Calculated properties

| compound | system | method | remark | relative stacking energy (reference: AbA Ba) [meV per unit cell] | vdW gap d_vdW (atomic plane to atomic plane) [Å] |
|---|---|---|---|---|---|
| a bilayer of boron phosphide on WSSe (Se-W-S from the bottom) in AbA Cb stacking | sites lettered from the bottom, anions in capitals, strained to a common lattice | rev-vdW-DF2 | not checked against measurements; sensitive to the choice of valence shells | -27.72 | 3.271 |